Computed values

Compound, Space group, measured, Method, Result
cubic K₂SnCl₆, #225, "a = 9.99 Å (K2PtCl6 type (J1_1)), density 2.71 g/cm³ (cubic)", r2SCAN, cell parameter a 9.998 Å; theoretical density 2.722 g/cc; mean nearest-neighbor separation 2.684 Å
Sr₃Cr₂InO₈, #25, -, PBE+U, cell parameter a 3.854 Å; cell length b 12.47 Å; c-axis lattice parameter 3.887 Å